Simulation summary

compound; space group; method; MLFF-relaxed volume [Å³ per atom]; formation energy of the structure optimised solely with a machine-learnt potential [eV per atom]; ΔE_hull from MLFF-only structural relaxation [meV atom⁻¹]
MnAsF₈; C2, No. 5; a learned potential, which relaxed it where DFT didn't; 12.00; -2.335; 70
Ca3Mg3Sb4; I-43d; a learned potential, which relaxed it where DFT didn't; 28.15; -0.641; 294
Li₃Ga₃PbSn₂; P6₃mc, No. 186; a learned potential, which relaxed it where DFT didn't; 21.19; -0.241; 35
VFe₂BeAs; P4/nmm, No. 129; the learned potential PET-OMATPES, at its own relaxed structure and not DFT's; 12.13; -0.210; 110
BaNb3O6; Immm; a learned potential, which relaxed it where DFT didn't; 12.93; -2.761; 134
Cs₂Pd₃TlSe₂; P3̄m1, No. 164; the learned potential PET-MAD, at its own relaxed structure and not DFT's; 32.18; -0.668; 98
KCo₄Ga₈; P4/mmm, No. 123; the learned potential PET-OMATPES, at its own relaxed structure and not DFT's; 20.69; 0.022; 249
Na₂CuAlP₂; P4₂/m, No. 84; the learned potential PET-MAD, at its own relaxed structure and not DFT's; 20.60; -0.503; 65
K₃Te₇; Cmmm, No. 65; the learned potential PET-MAD, at its own relaxed structure and not DFT's; 39.65; -0.656; 39
Mn₃Ga₂O₈; Cm, No. 8; a learned potential, which relaxed it where DFT didn't; 10.28; -2.029; 54
K₂V₂O₅; Fdd2, No. 43; the learned potential PET-OMATPES, at its own relaxed structure and not DFT's; 16.31; -2.387; 108
Sb2S3; P21/m; a learned potential, which relaxed it where DFT didn't; 24.67; -0.275; 39
MnPb₈O; R3̄m, No. 166; a learned potential, which relaxed it where DFT didn't; 26.65; -0.355; 53
BiCr₂AsO₆; R3, No. 146; a learned potential, which relaxed it where DFT didn't; 13.61; -1.811; 20
KTcCuH₉; P1, No. 1; the learned potential PET-MAD, at its own relaxed structure and not DFT's; 11.02; -0.114; 37
SrC₂O₂N₂; C2, No. 5; a learned potential, which relaxed it where DFT didn't; 11.66; -1.276; 127
PtAu₃; R3̄m, No. 166; the learned potential PET-MAD, at its own relaxed structure and not DFT's; 17.03; 0.016; 16
BaHgAl; Pnma, No. 62; a learned potential, which relaxed it where DFT didn't; 27.51; -0.432; 52
LaScO₃; Cmcm, No. 63; the learned potential PET-MAD, at its own relaxed structure and not DFT's; 13.24; -3.821; 31
Bi2I3Cl3; Fdd2; the learned potential PET-MAD, at its own relaxed structure and not DFT's; 39.72; -0.836; 9
LiLaIrO5; P-1; a learned potential, which relaxed it where DFT didn't; 11.16; -1.890; 133
ScSeI; P3m1, No. 156; a learned potential, which relaxed it where DFT didn't; 28.94; -1.687; 40
Li₂EuYO₄; P2₁, No. 4; a learned potential, which relaxed it where DFT didn't; 13.25; -3.090; 33
CsPt₂HgCd₂; Cmmm, No. 65; the learned potential PET-MAD, at its own relaxed structure and not DFT's; 25.72; -0.278; 94
Hf5Ti5Ni4Os6; Pmm2; a learned potential, which relaxed it where DFT didn't; 15.47; -0.583; 36
K3LaTe6; R-3c; a learned potential, which relaxed it where DFT didn't; 38.35; -0.976; 126
Al2Se3; Pnma; a learned potential, which relaxed it where DFT didn't; 24.69; -1.015; 47
K₃NiF₆; C2/m, No. 12; the learned potential PET-OMATPES, at its own relaxed structure and not DFT's; 16.50; -2.673; 16
KOs2Be4Se2; P4/mmm; the learned potential PET-MAD, at its own relaxed structure and not DFT's; 15.98; -0.309; 361
Cu2Hg3S2Cl6; P-1; a learned potential, which relaxed it where DFT didn't; 25.21; -0.568; 62
NaRh₂H₇; R3̄, No. 148; the learned potential PET-MAD, at its own relaxed structure and not DFT's; 8.64; 0.010; 169
RbCaO₇; Pm, No. 6; the learned potential PET-OMATPES, at its own relaxed structure and not DFT's; 14.49; -0.944; 99